Calculated properties

According to DFT (PBE), cubic Sr3CaS4 (Pm-3m) has an electron effective mass of 0.41 m_e.